With DFT-r2SCAN, we obtain for the (11-20) trigonal CdMg2O4Zn surface (space group P3m1) (8.3 Å film) an electron affinity of 3.79 eV.